{"compound": "GeMg4Si", "space_group": "R-3m, #166", "system": "neutral Si monovacancy, biaxial ε_∥ = +1.6% in (0001) ({111} in cubic indices), 24 atoms/cell", "method": "HSE06 hybrid DFT", "calculated gap between the highest occupied and lowest unoccupied levels [eV]": 0.000}
{"compound": "MnP-type nickel germanide(010) slab", "system": "5.1 Å thick layer", "method": "DFT (PBEsol)", "work function [eV]": 4.56}